Computed values

We ran r²SCAN on the (100) surface of Cd4HgS5 (Imm2) (8.3 Å film) and found that its IP is 6.16 eV. When a two-dimensional (2D) nanosheet of HfSe2 (hafnium diselenide) is calculated with HSE, the IP is 6.16 eV. When the (0001) surface of Bi2Se3 (bismuth selenide) (R-3c, rhombohedral) (film thickness 9.7 Å) is calculated with GGA-PBEsol, the IP is 4.76 eV. When the MgCa2S3(001) surface (Immm, orthorhombic) (film thickness 11.6 Å) is calculated with WC, the IP is 3.97 eV. We ran r2SCAN+rVV10 on the (11-20) surface of NiGeO3 (R-3) (9.9 Å film) and found that its IP is 6.86 eV. When the Sn2Ge3SeTe4(11-20) surface (R3m, rhombohedral) (film thickness 8.5 Å) is calculated with GGA-PBEsol, the IP is 4.58 eV. When the β-Sr2GeN2(110) surface (film thickness 9.7 Å) is calculated with GAM, the IP is 2.65 eV. When the Zn3Mg3S5Se(010) surface (Cm, monoclinic) (film thickness 17.7 Å) is calculated with HSE, the IP is 6.74 eV. When the AlNaSe2(010) surface (C2/c, monoclinic) (film thickness 13.2 Å) is calculated with PBEsol+D3(BJ), the IP is 5.93 eV. We ran r²SCAN on the CrPdO4(110) surface (I4_1md, tetragonal) (film thickness 4.5 Å) and found that its IP is 7.06 eV. When the Sn2CaK2S4(010) surface (C2/m, monoclinic) (film thickness 6.0 Å) is calculated with r²SCAN, the IP is 4.34 eV. We ran r²SCAN on the Al2Ga3P5(100) surface (Imm2, orthorhombic) (film thickness 7.7 Å) and found that its IP is 5.78 eV. We ran GGA-PBEsol on the (110) surface of BeGeN2 (I-42d) (4.4 Å film) and found that its IP is 5.68 eV. When the Ga2InP2Sb(010) surface (Cm, monoclinic) (film thickness 6.2 Å) is calculated with sX-LDA, the IP is 5.55 eV. When the Ga4InN2As3(11-20) surface (R3m, rhombohedral) (film thickness 5.6 Å) is calculated with r²SCAN (remark: doubtful: the cell's symmetry or starting geometry may have kept it from a lower structure), the IP is 5.15 eV. When a two-dimensional (2D) nanosheet of Hf3Se4Te2 (C2/m, monoclinic) (layer count 2) is calculated with rVV10, the IP is 5.05 eV. We ran HSE on the (001) surface of Tl2CdGeS4 (I-42m) (16.2 Å film) and found that its IP is 5.80 eV. We ran r²SCAN on the (010) surface of Cu2ZnSiO4 (C2/m) (7.0 Å film) and found that its IP is 4.86 eV. We ran HSE03 on a two-dimensional (2D) nanosheet of GaInTe2 (remark: doubtful) and found that its IP is 5.76 eV. When the (100) surface of CaCu2GeS4 (I-42m) (5.8 Å film) is calculated with r2SCAN+rVV10, the IP is 5.09 eV. We ran GGA-PBEsol on the Mo3CsS3(0001) surface (P6_3/m, hexagonal) (film thickness 8.8 Å) and found that its IP is 4.20 eV. We ran HISS+SOC on a two-dimensional (2D) nanosheet of GaBNP (C2/m, monoclinic) (layer count 3) (remark: doubtful: the k-points may have missed a band edge, or a crossing of bands) and found that its IP is 6.21 eV. We ran HSE06+D3 on a sheet of YHSe2 (P21/m) (1 layer) and found that its IP is 6.58 eV. When the Hg2SeTe(100) surface (Pmn2_1, orthorhombic) (film thickness 13.4 Å) is calculated with TASK, the IP is 5.21 eV. We ran HSE on the Tl2SeBr6(101) surface (I4/m, tetragonal) (film thickness 17.7 Å) and found that its IP is 7.13 eV. When a two-dimensional (2D) nanosheet of As2S2Se is calculated with mBEEF, the IP is 6.19 eV. We ran GGA-PBEsol on a slab cut parallel to the (11-20) plane of MgCN2 (magnesium cyanamide) (~8 Å thick, outermost Mg replaced by Cd) and found that its IP is 5.10 eV. We ran r²SCAN on the In5PAs2Sb2(100) surface (Imm2, orthorhombic) (film thickness 6.6 Å) and found that its IP is 5.04 eV. We ran HSE on the (11-20) surface of In3Al2P4Sb (R3m) (6.2 Å film) and found that its IP is 5.53 eV. When the VCuK2S4(100) surface (Fddd, orthorhombic) (film thickness 5.3 Å) is calculated with r²SCAN, the IP is 3.93 eV. When the (10-10) surface of AgAlSe2 (silver aluminum selenide) (R-3m, rhombohedral) (film thickness 6.4 Å) is calculated with DFT-LDA, the IP is 4.90 eV. When the Ag2CaSrAs2(11-20) surface (P-3m1, trigonal) (film thickness 8.9 Å) is calculated with HSE, the IP is 3.81 eV.